Calculated properties

crystal & space group & system & functional & result \\
\hline
CoPO$_3$F·3H$_2$O(010) slab & No. 2 & H-terminated, with H and F beneath & r2SCAN+U+rVV10 & sphere-integrated magnetic moment of the topmost cobalt atoms 2.65 μB \\
Fe$_3$Pd$_4$(001) slab & No. 12 & Pd-terminated, with Pd and Fe beneath & DFT (r2SCAN) & sphere-integrated magnetic moment of the topmost palladium atoms 0.32 μB; sphere-integrated magnetic moment of the topmost iron atoms 3.28 μB \\